First-principles data

BaLa₂S₄ [Fd3̄m, no. 227] by DFT (PBEsol) → bulk modulus B 50 GPa
TaPtSi [Pnma, no. 62] by DFT (PBEsol) → bulk modulus B 244 GPa
Ta₂AgGa₅ [P4/mmm, no. 123] by DFT (PBEsol) → bulk modulus B 138 GPa
Zn₂GeSiSbP₃ [P1, no. 1] by DFT (PBEsol) → bulk modulus B 77 GPa